Calculated properties

HSE06 on r²SCAN geometries gives a Ga atom (bonded to 5 O; 3.79 Å from the defect) at interstitial H (charge -1; as H on metal; nearest metals Zn at 1.7 Å, Ga at 1.8 Å, In at 2.6 Å, Ga at 3.0 Å and Zn at 3.0 Å) in amorphous In-Ga-Zn oxide (In:Ga:Zn = 2:1:3) (remark: such values missed their lab check; a learned potential made the glass; usually not the lowest form at this charge) a quadrupole coupling C_Q of ⁷¹Ga of 11.6 MHz.
ωB97M-V//r²SCAN+rVV10 predicts that the ligand transfer F* + AlCl(CH3)2 → CH3* + AlFCl(CH3), which hands CH3 to a top Ga atom (originally bonded to 3 F and 2 O; already with 2 CH3 in place of as many F; already 2.8 Å from its original site) on F-terminated β-Ga₂O₃(010) (11.6 F/nm²) (in-plane supercell area: 1.37 nm2) (remark: not checked against measurements; other bonds change too; the surface is metastable, as it has a lower form) has a reaction energy (from the separated reactants to the separated products) of -0.40 eV.
LAK on r²SCAN geometries gives an O atom (bonded to 3 In and 1 Zn; 3.31 Å from the defect) at an O vacancy holding one H (charge -1; as H on metal; the missing O was bonded to 3 In; nearest metals In at 1.7 Å, In at 2.0 Å, In at 2.3 Å, In at 2.9 Å and Zn at 3.4 Å) in amorphous In-Zn oxide (In:Zn = 5:1) (remark: such values missed their lab check; a learned potential made the glass; the structure isn't a minimum in HSE06; it may ionize in a larger cell; metals trap two of the electrons, and in HSE06 such forms are almost never as stable as charge +1) a quadrupole coupling C_Q of ¹⁷O of 1.56 MHz.
LAK on r²SCAN geometries gives an H atom (neighbours Zn at 1.55 Å (which has 3 O); nearest O at 2.56 and 2.77 Å) at interstitial H (charge -1; as H on metal; nearest metals Zn at 1.6 Å, Ga at 2.9 Å, Zn at 3.0 Å, Zn at 3.2 Å and Ga at 3.4 Å) in Ga-Zn-O in the amorphous phase (Ga:Zn at. ratio 1:2) (remark: such values missed their lab check, which had only other elements; a learned potential made the glass; usually not the lowest form at this charge) a quadrupole coupling C_Q of ²H of 0.074 MHz and a field-gradient asymmetry η of 0.01.